A Cl atom (bonded to 3 Cu of the surface; one of 3 alike) of the adsorbed product of the step MoCl3* → MoCl2* + Cl* (earlier: MoCl5 dissociates at its bond to Cl, then the fragment gives Cl to the face) on adsorbate-free Cu(111) (surface coverage 1.14 nm⁻²) was studied in r²SCAN+rVV10 (remark: the product may have lower forms), where its min. Cl-Cu bond length (to surface) equals 2.32 Å, its maximum Cl–Cu bond distance to the substrate equals 2.37 Å and its height above the topmost non-hydrogen atom of the adsorbate-free surface equals 1.8 Å.
Within transition-state theory on r²SCAN+rVV10, GeH4 adsorbed on dimerized Si(100)-(2×1) surface saturated with one Cl atom per dimer atom (1.18 nm² supercell) (remark: not checked against measurements) is found to have an Arrhenius Ea for molecular desorption at 250 °C of 0.03 eV, a log10 of the pre-exponential for desorption of the adsorbed molecule without reaction, in s⁻¹, at 250 °C of 13.2, a log10(k_des/s⁻¹) for molecular desorption at 150 °C of 12.9, a log10(k_des/s⁻¹) for molecular desorption at 250 °C of 13.0, a log10(k_des/s⁻¹) for molecular desorption at 350 °C of 13.0 and a log10(k_des/s⁻¹) for molecular desorption at 450 °C of 13.0.
Within r²SCAN+rVV10, the ligand transfer O* + NbCl5 → O-NbCl4* + Cl*, which hands Cl to a top Zn atom (originally bonded to 3 O) on bare (10-10) surface of wurtzite ZnO (1.34 nm² surface cell) is found to have a length of the newly formed Cl-Zn bond in the product of 2.38 Å and a length of the newly formed Nb-O bond in the product of 1.79 Å.
An ordered monolayer of the sulfonic acid C4H10O3S (R-SO3H → RSO3* + ½ H2, R = butyl) on bare Mo(110) (4.09 molecules per nm², 2 per cell) was studied in BEEF-vdW on rev-vdW-DF2 geometries (remark: this kind of calculation missed its lab check; such changes were mostly too negative), where its work function change upon coating equals -2.75 eV.